Calculated properties

MgZn5S3Se3 [P3m1] by PBEsol (remark: without LO-TO splitting) -> maximum zone-center phonon frequency (no LO-TO splitting) 360 cm^-1
intermetallic TaWAl [Fmm2, #42] by MACE-MPA-0 (machine-learned potential) (remark: without LO-TO splitting) -> maximum zone-center phonon frequency (no LO-TO splitting) 261 cm^-1
InGa₃AsBi₃ [Amm2, #38] by r2SCAN (remark: without LO-TO splitting) -> maximum zone-center phonon frequency (no LO-TO splitting) 214 cm^-1
magnesium cadmium zinc oxide (Mg₂CdZnO₄) [I4̄2m, #121], (001)-plane biaxial strain: +2.4%, cell clamped out of plane by PBEsol (remark: without LO-TO splitting) -> maximum zone-center phonon frequency (no LO-TO splitting) 482 cm^-1
intermetallic ScHfZr₂ [Cmmm, #65] by PET-MAD-S 1.6 (machine-learned potential) (remark: without LO-TO splitting) -> maximum zone-center phonon frequency (no LO-TO splitting) 179 cm^-1
tungsten fluoride (WF₃) [C2/m, #12], (001) biaxial strain, ε = +0.8% by rVV10 (remark: without LO-TO splitting) -> maximum zone-center phonon frequency (no LO-TO splitting) 561 cm^-1
barium aluminum oxide (BaAl₂O₄) [P6₃22, #182] by r2SCAN (remark: without LO-TO splitting) -> maximum zone-center phonon frequency (no LO-TO splitting) 970 cm^-1
intermetallic CaAg₂ [Imma, #74], (010) biaxial strain, ε = +3% by MACE-MPA-0 (machine-learned potential) (remark: without LO-TO splitting) -> maximum zone-center phonon frequency (no LO-TO splitting) 174 cm^-1
yttrium silver antimonide (YAg₅Sb) [P4/mmm, #123] by SevenNet-0 (machine-learned potential) (remark: doubtful: it relaxed to a cell whose proportions differ from the given one's by over 8%; without LO-TO splitting) -> maximum zone-center phonon frequency (no LO-TO splitting) 155 cm^-1
KNa₄CuO₂Se [P4/mmm, #123] by PBEsol (remark: without LO-TO splitting) -> maximum zone-center phonon frequency (no LO-TO splitting) 654 cm^-1
Zn₄SeS₂Te [Cm, #8], under uniaxial strain of +2.4% in the [100] direction by Stillinger-Weber (force field) (remark: without LO-TO splitting) -> maximum zone-center phonon frequency (no LO-TO splitting) 428 cm^-1
yttrium osmium silver carbide (Y₂OsAgC) [P4/mmm, #123] by optB88-vdW (remark: without LO-TO splitting) -> maximum zone-center phonon frequency (no LO-TO splitting) 795 cm^-1
Nb2TiSnS8 [P-1], +3% uniaxial strain along [001], other dimensions held by rVV10 (remark: without LO-TO splitting) -> maximum zone-center phonon frequency (no LO-TO splitting) 319 cm^-1
rubidium potassium technetium oxide (Rb₂KTcO₄) [I4̄, #82], at 10 GPa by r2SCAN+D3(BJ)-ATM (remark: without LO-TO splitting) -> maximum zone-center phonon frequency (no LO-TO splitting) 848 cm^-1
intermetallic TaPt₂ [Cmcm, #63], under uniaxial strain of -0.75% in the [100] direction by PBEsol (remark: without LO-TO splitting) -> maximum zone-center phonon frequency (no LO-TO splitting) 183 cm^-1
Ta2In [I4/mmm], on the lattice of V2In by HSE06 (remark: without LO-TO splitting) -> maximum zone-center phonon frequency (no LO-TO splitting) 234 cm^-1
intermetallic Cu₃Ag [I4/mmm, #139] by PBEsol (remark: without LO-TO splitting) -> maximum zone-center phonon frequency (no LO-TO splitting) 232 cm^-1
intermetallic BaCuZnIn [R3m, #160] by SevenNet-0 (machine-learned potential) (remark: without LO-TO splitting) -> maximum zone-center phonon frequency (no LO-TO splitting) 148 cm^-1
iron gallium selenide (FeGa₂Se₄) [P4̄2m, #111] by PBEsol (remark: not the ground state; without LO-TO splitting) -> maximum zone-center phonon frequency (no LO-TO splitting) 261 cm^-1
BeZn₄SeTe₄ [Imm2, #44], (100) biaxial strain, ε = +1% by PBEsol (remark: without LO-TO splitting) -> maximum zone-center phonon frequency (no LO-TO splitting) 462 cm^-1
barium rhodium silicide (BaRh₂Si) [R3̄m, #166] by MACE-MPA-0 (machine-learned potential) (remark: without LO-TO splitting) -> maximum zone-center phonon frequency (no LO-TO splitting) 303 cm^-1
Sr₄ZnCdP₂As₂ [Pm, #6] by r2SCAN (remark: without LO-TO splitting) -> maximum zone-center phonon frequency (no LO-TO splitting) 345 cm^-1
VRh3 [Pm-3m] by MACE-MPA-0 (machine-learned potential) (remark: without LO-TO splitting) -> maximum zone-center phonon frequency (no LO-TO splitting) 200 cm^-1
In4P3As [P3m1] by PBEsol (remark: without LO-TO splitting) -> maximum zone-center phonon frequency (no LO-TO splitting) 326 cm^-1